Q: What does DFT (r2SCAN) give for the Rh2Au3Zn4 (10-10) surface (P-3m1) (t_film = 14.8 Å)?
A: The mean distance to the closest neighbouring atom is 2.562 Å, the film thickness measured between the outermost atomic centers is 13.60 Å and the shortest interatomic distance d_min is 2.464 Å.

Task: estimate the r2SCAN+D3(BJ) result for a substitutional In impurity at the Sn site (In_Sn) (site 2 of 2) in Zr2Sn3S10 (P-3m1) (1 in every 9 substituted).
Answer: M_tot per cell 1 Bohr magnetons and largest single-site spin moment (m_max) 0.134 Bohr magnetons